orthorhombic YF3 (Pnma), C on Y's site by DFT-r2SCAN (remark: the spin is unsure) → local moment on the C atom (charge -2, in its PAW sphere) 0.43 μB, local moment on the C atom (charge -3, in its PAW sphere) 0.78 μB, local moment on the C atom (charge -4, in its PAW sphere) 0.38 μB